Simulation summary

r²SCAN predicts that cubic TiMn2Rh in No. 225 has a density of 7.56 g/cm³, an energy above competing phases of 189 meV/atom, a cohesive energy of 4.41 eV/atom and a states at Fermi level of 1.32 per eV per atom.
r2SCAN+rVV10 gives tetragonal titanium phosphide in No. 109 a density of 4.22 g/cm³, a cohesive energy of 5.38 eV/atom and a states at Fermi level of 0.614 per eV per atom. Experiment gives TiP (P63/mmc) a density of 4.269 g/cm³ (X-ray).
r2SCAN+U gives monoclinic Mn2F5 in No. 12 a density of 3.28 g/cm³. Experiment gives Mn2F5 (phase not stated) a density of 3.86 g/cm³ (powder, directly measured, not X-ray).
r²SCAN predicts that orthorhombic Ag3Ge2 in No. 74 has a density of 7.90 g/cm³, an energy above competing phases of 82 meV/atom, a cohesive energy of 3.19 eV/atom and a states at Fermi level of 0.18 per eV per atom.
r2SCAN+rVV10 gives monoclinic Mn2Sc2Se5 in No. 15 a density of 5.00 g/cm³, an energy above competing phases of 30 meV/atom and a cohesive energy of 4.69 eV/atom.
r²SCAN gives tetragonal TcBO4 in No. 141 a density of 5.48 g/cm³, an energy above competing phases of 258 meV/atom and a cohesive energy of 5.68 eV/atom.